Calculations on the gas-phase reaction GaEt → GaH + C2H4 with PBE0-D3(BJ) (remark: the same calculation in ωB97M-V missed its lab check; the saddle lies below the separated products) yield a one-step enthalpic barrier at 298 K of 90.5 kJ/mol and an activation entropy ΔS‡ at T = 298 K and p = 1 bar for a single step of -14 J/(mol K).

Calculations on the etch reaction NiCl2(s) + HBr(g) → NiClBr(g) + HCl(g) of NiCl2 bulk phase (R-3m) with RPBE//r²SCAN+rVV10 (remark: only r2SCAN+rVV10 has a lab check's verdict) yield an energy of the overall reaction per atom removed of 0.72 eV.

Calculations on the reaction [C6H6N]* + Hf(NMe2)4 → NMe2* + [C6H6N]Hf(NMe2)3 (Hf(NMe2)4 = tetrakis(dimethylamido)hafnium) at a full inhibitor layer of aniline (bound by aniline + OH* → C6H6N* + H2O; 3.6 per nm²), less one molecule per cell, on model of the native oxide film on cobalt, wurtzite CoO(0001) with bridging OH at a surface density of 5.7 nm⁻² (1.40 nm² slab cell, gas phase at 10 Pa) with transition-state theory on r²SCAN+rVV10 (remark: not checked against measurements; a higher saddle may lie on the way; from a constrained structure, not a true saddle; the products lie above the transition state; the top may be a constrained point on the way into the layer; with estimated vibrations) yield an E_a(from adsorbed state, 250 °C) in the Arrhenius rate law of 0.50 eV, a log10(ν / s⁻¹) of the reaction out of the adsorbed state at 250 °C of 12.1, a log10 k_fwd (k_fwd in s⁻¹, adsorbed reactant) at 250 °C of 7.2 and a log10 of the reaction probability at 250 °C of -3.3.

Calculations on vacant O site near the boundary between non-crystalline HfO2 and non-crystalline InGaZn4O7 (a-HfO2 side, 0.2 Å from interface 1, local coordination 2 Hf + 1 Zn) with HSE06 hybrid DFT (remark: one site in one model; one charge is only metastable; includes a wider rearrangement of the stack; not converged with the cell's size; this method missed its lab check; includes rebonding) yield an E − E_V of amorphous InGaZn4O7 for the vertical 0 → +1 transition of 1.33 eV, a relaxation energy after the vertical transition from charge 0 to +1 of 2.46 eV and a mass-weighted displacement ΔQ between charge states +1 and 0 of 21.5 amu^½ Å.

Calculations on C6* (ring) → C6* (chain) on Mo(321) (chain-C6: a chain of bare carbon atoms, ring-C6: a ring of bare carbon atoms) with harmonic transition-state theory on optB88-vdW//rev-vdW-DF2 (remark: the same calculation in rev-vdW-DF2 missed its lab check on barriers) yield a 200 °C forward rate constant, log10(k/s⁻¹) of 9.0, a 300 °C forward rate constant, log10(k/s⁻¹) of 9.7, a 400 °C forward rate constant, log10(k/s⁻¹) of 10.3 and a 300 °C reverse rate constant, log10(k/s⁻¹) of -5.1.

With HSE06 on r²SCAN+rVV10 geometries, we obtain for 3L MoSe2 (AbA BaB AbA) (atomic planes listed from the bottom, A/B/C for anions and a/b/c for cations) (remark: not checked against measurements) an absolute Γ-point VBM position (referenced to the vacuum above) of -5.490 eV, a fraction of the VBM state localized on layer 1 from the bottom of 20 %, a fraction of the VBM state localized on layer 2 from the bottom of 59 %, a fraction of the VBM state localized on layer 3 from the bottom of 20 %, an E_CBM(0.56 Γ→K) − E_vac (top side) of -3.885 eV and a layer 1 contribution to the CBM (layers counted from the bottom) of 25 %.

With r²SCAN+rVV10, we obtain for wurtzite GaN containing 41.7 at.% indium relative to total cations (zero pressure, one Ga28In20N48 SQS, single-domain state) (remark: not checked against measurements) an elastic stiffness C11 of 290 GPa, an elastic stiffness C12 of 125 GPa, an elastic stiffness C13 of 100 GPa, an elastic stiffness C33 of 314 GPa and an elastic stiffness C44 of 72 GPa.

With ωB97M-V//ωB97X-D3(BJ), we obtain for the gas-phase ion-pair formation e⁻ + BCl3(NH3) → BCl3⁻ + NH3⁺ + e⁻ (remark: not checked against measurements) a thermochemical threshold E_th(0 K) of 10.70 eV.

Calculations on the gas-phase dissociative ionization e⁻ + W(tBu)F5 → WF5 + tBu⁺ + 2 e⁻ with PBE0-D3(BJ)//ωB97X-D3(BJ) (remark: not checked against measurements) yield a thermochemical threshold E_th(0 K) of 8.40 eV.

With B3LYP-D4/C-PCM, we obtain for the second transition state in the aqueous cleavage of the Si-N bond of Si(NHSiH3)2(OH)-NHSiH3 (a cluster model of silicon nitride) by HCl (3 further explicit waters, etchant at 1 mol/L, its parts already together, associative path; at this point: Si-N breaks) a Si-N bond distance (bond to the leaving group) of 2.535 angstrom and an abs(ν_imag) of 130 1/cm.

With B2GP-PLYP-D3(BJ)//ωB97X-D3(BJ), we obtain for the gas-phase dissociative electron attachment e⁻ + CH3C≡CH → CH2C≡CH⁻ + H (parent molecule: propyne) (remark: not checked against measurements) a thermochemical threshold E_th(0 K) of 2.95 eV.

Calculations on the reaction HBr(g) → HBr(surface, split or whole) on α-Al2O3(0001) (initially bare) at a coverage of 0.7 HBr/nm² (A = 1.37 nm² per surface cell) with rev-vdW-DF2//r²SCAN+rVV10 (remark: not checked against measurements) yield a mean differential reaction energy over the range from zero to this coverage of -2.06 eV.

With PBEsol on rescaled r²SCAN geometries (VASP), we obtain for Sb on As's site at the coherent twin boundary on (111) in BAs (F-43m) (a rotation twin, charge 0, relative to its site in the bulk) (remark: not checked against measurements) a relative energy of the site with local hexagonal stacking 1.1 Å from the fault midplane on the cation-face side of -0.059 eV and an E_site (cubic stacking, 1.7 Å from the fault midplane toward the anion face) of -0.023 eV.

With r²SCAN-D4//ωB97X-D3(BJ), we obtain for the gas-phase dissociation Mg(OEt) → Mg + OEt (remark: not checked against measurements; a structure keeps a stray imaginary mode) a bond dissociation energy at 0 K of 2.55 eV.

Calculations on the reaction butanal → C4H7O* + H* (as an enolate) on a-HfO2 (6.7 OH/nm²) (1.19 nm² slab cell, gas phase at 10 Pa) with transition-state theory on rev-vdW-DF2//r²SCAN+rVV10 (remark: this method missed its lab check on sticking probabilities; one patch of a glass that a learned potential made) yield an E_a(from adsorbed state, 250 °C) in the Arrhenius rate law of 0.74 eV, a log10 k_fwd (k_fwd in s⁻¹, adsorbed reactant) at 250 °C of 5.5, a decadic logarithm of the reverse reaction rate constant, k in s⁻¹, at 250 °C of 7.4 and a log10 of the forward rate per site in s⁻¹ at 250 °C, ignoring the reverse reaction of 0.8.

Calculations on randomly distributed Al vacancies in AlCu (C2/m) (concentration 6% on the aluminum sublattice, 3.0 per 100 sites overall) with DFT (PBEsol) yield a D_calc of 5.50 g/cc and a ΔV/V_0 vs. the defect-free crystal with equal site count (uncertainty ≥ 0.5 percentage points) of -1.4 %.

With ωB97M-V//ωB97X-D3(BJ), we obtain for gas-phase ligand exchange between Ga(CH3)3 and SiH(CH3)3 to form GaH(CH3)2 and Si(CH3)4 (remark: not checked against measurements) a Δ‡H at 298 K (singlet PES, referenced to separated reactants) of 114.6 kJ/mol.

With one-shot HSE06 on r²SCAN+rVV10 orbitals and geometries, we obtain for a free-standing (001) film of 6 cation layers cut from polar orthorhombic (Pca21) HfO2 (polar axis c, 1×2 cell, with 2 × (OH⁻ added on the positive face and H⁺ added on the negative face), doped with 1 Ti for Hf per 52 Å² cell, dopants in the middle layers) (remark: not checked against measurements) a solution energy E_sol referenced to rutile-phase TiO2 and monoclinic HfO2 of 0.298 eV per Ti.

With ωB97M-V//ωB97X-D3(BJ), we obtain for the gas-phase dissociative electron attachment e⁻ + MoH2Cl2 → MoH2Cl + Cl⁻ (remark: not checked against measurements) a thermochemical threshold E_th(0 K) of 0.36 eV.

With r²SCAN+rVV10, we obtain for the ferroelectric orthorhombic phase of ZrO2 with 6.25% Ge on cation sites, the dopants filling neighbouring cation layers perpendicular to [010] one after another (Zr30Ge2O64 periodic cell, no epitaxial constraint, relaxed lattice) an average dynamical charge of Ge, Born (transverse) of 4.28 e, an average dynamical charge of Zr, Born (transverse) of 5.37 e and an average dynamical charge of O, Born (transverse) of -2.65 e.

Calculations on MoO2Cl2/Cu(100), clean surface (molecularly adsorbed at 0.99 per nm²) with vdW-DF2 (remark: the same calculation in r2SCAN+rVV10 missed its lab check; at best metastable, as a reacted form is lower in r2SCAN+rVV10) yield a binding energy to the surface (negative if bound) of -0.85 eV.

Calculations on the reaction Ru(MeCp)2* → Ru(MeCp)* + (MeCp)* on Ru(0001) with rev-vdW-DF2 (remark: the saddle is mainly another motion than the bond's breaking) yield a d_TS(Ru-C), breaking bond of 2.23 angstrom, a ν_imag of the transition state (magnitude, slab frozen) of 30 1/cm, a Q_ads^TS (Bader, net) of -0.12 e and an E_ZPE(TS) − E_ZPE(IS) of -0.10 eV.

Calculations on an antipolar o-Hf0.5Zr0.5O2 (100) film (Pbca, freestanding, 6 cation layers thick) (uncapped, strained +3% along both in-plane axes, Hf and Zr each occupying every other cation plane, face indexed on a 10.0 × 5.2 × 5.1 Å lattice) with PBEsol on r²SCAN+rVV10 geometries (remark: not checked against measurements) yield a γ_surf (mean of both faces, relative to the equally strained crystal) of 1.63 J/m^2, a total energy minus that of the strain-free bulk P21/c structure of 598.2 meV per cation, a relative energy of the identically strained bulk counterpart (unstrained monoclinic P21/c bulk taken as zero) of 120.0 meV per cation and an absolute electrostatic potential energy difference between the vacuum regions on either side of the slab of 0.00 eV.

Calculations on bis(cyclopentadienyl)dimethylhafnium adsorbed on AlN(0001) with 0.75 ML NH2 + 0.25 ML NH3 on the surface Al atoms (slab cell with a surface area of 1.00 nm²) with transition-state theory on optB88-vdW//r²SCAN+rVV10 (remark: not checked against measurements; the polar slab has an unscreened field) yield an Arrhenius activation energy E_a,des for desorption of the intact molecule, T = 250 °C of 0.71 eV, a log10 k_des (k_des in s⁻¹) for desorption of the intact molecule at 150 °C of 8.7, a log10 k_des (k_des in s⁻¹) for desorption of the intact molecule at 250 °C of 10.3, a log10 k_des (k_des in s⁻¹) for desorption of the intact molecule at 350 °C of 11.4 and a log10 k_des (k_des in s⁻¹) for desorption of the intact molecule at 450 °C of 12.2.

With r²SCAN+rVV10, we obtain for the band of the C-H stretch of CH2 bonded to C and N (the lower in wavenumber of 2 such; one mode per cell) at the reacting site before the step O-H* + O-Hf(NEtMe)3* → (O)2Hf(NEtMe)2* + HNEtMe (earlier: Hf(NEtMe)4 binds at O-H and loses NEtMe as HNEtMe) on amorphous SiO2 with a surface OH density of 4.1 nm⁻² (A_cell = 1.5 nm²) (remark: one small patch, and a learned potential made the glass) an average length of the stretching bonds of 1.103 angstrom and an interatomic force constant along the bond axis, from the Cartesian Hessian of 27.0 eV/Å².

With ωB97M-V/C-PCM//B3LYP-D4, we obtain for the Si(GeH3)(SiH3)(OH)-H + HO2⁻ reaction (Si-H oxidation in water, cluster model of SiGe) (stepwise oxidation mechanism, 3 additional explicit waters, etchant concentration 1 mol/L) (remark: this method missed its lab check) a relative Gibbs energy of the pre-reactive complex (25 °C, separated reactants as zero) of -18.1 kJ/mol, a first transition-state free energy referenced to the reactants at infinite separation (silicon–oxygen bond formation, 25 °C) of 9.7 kJ/mol, a free energy of the adduct intermediate relative to the isolated reactants at 25 °C of -16.3 kJ/mol, a G_rel of TS2 (H–O formation + Si–H scission + O–O scission + H transfer, 25 °C, zero at isolated reactants) of 42.2 kJ/mol and a relative free energy of the product complex (PC) at 25 °C, with the sum of the isolated reactants set to zero of -451.1 kJ/mol.

Calculations on the etch step CH3Cl(g) → CH3 (on 3 Re) + Cl (on 3 Re) (CH3Cl breaking its C-Cl bond) on pristine Re(0001) surface (A = 1.05 nm² per surface cell) with rev-vdW-DF2//r²SCAN+rVV10 (remark: not checked against measurements) yield a ΔE from the separated reactants to the product of -2.66 eV.

With HSE06 on r²SCAN geometries, we obtain for an O atom (bonded to 4 Zn; 3.00 Å from the defect) at an O vacancy (charge 0; the missing O was bonded to 4 Zn; nearest metals Zn at 1.5 Å, Zn at 1.8 Å, Zn at 2.0 Å, Zn at 2.4 Å and Zn at 3.2 Å) in amorphous In-Zn mixed oxide with a molar In-to-Zn ratio of 1:5 (remark: such values missed their lab check; a learned potential made the glass) a ¹⁷O quadrupolar coupling constant C_Q of 2.23 MHz.

With transition-state theory on PBE0-D3(BJ), we obtain for the gas-phase reaction Co(acac)3 + NH3 → Co(NH2)(acac)2 + Hacac (acac: acetylacetonato) (remark: not checked against measurements; the products need a change of spin; a lower saddle may have been missed; the barrier from the reactants' complex may be much higher) a log10 of the rate per molecule in s⁻¹ at a co-reactant partial pressure of 100 Pa and 200 °C of -9.6, a log10 of the rate per molecule in s⁻¹ at a co-reactant partial pressure of 100 Pa and 300 °C of -7.4 and a log10 of the rate per molecule in s⁻¹ at a co-reactant partial pressure of 100 Pa and 400 °C of -5.8.

With r2SCAN meta-GGA, we obtain for a freestanding 2.04-nm-diameter nanowire oriented along the [110] direction of silver (Fm-3m) (55 atoms per period) (remark: not checked against measurements) an energy ΔE above the bulk crystalline phase (T = 0 K) of 0.213 eV atom⁻¹ and a (E − E_bulk)/A at 0 K (A the nominal surface area) of 1.01 J/m^2.

With PBEsol on r²SCAN+rVV10 geometries, we obtain for a polar tetragonal (P4mm) BaTiO3(001) slab between the (001) faces of two short-circuited silver electrodes (16 cation layers, TiO2-terminated bottom and BaO-terminated top, fcc Ag strained to match the film, abrupt interfaces, single domain, polarization up after spontaneous reversal from down) (remark: not checked against measurements; carriers spilled into the film in r2SCAN+rVV10, so barriers and fields reflect a pinned band edge, not the interface) an electric field across the film thickness (negative when opposing the polarisation) of 0.1 MV/cm.

With scalar-relativistic Hartree-Fock, we obtain for an isolated system of one neutral chromium atom and one neutral indium atom (state: lowest found, energy reference: free atoms) (remark: not checked against measurements) a two-body interaction energy at 2 Å separation of 3.579 eV, a two-body interaction energy at 2.2 Å separation of 1.570 eV, a two-body interaction energy at 2.4 Å separation of 0.581 eV and a two-body interaction energy at 2.6 Å separation of 0.122 eV.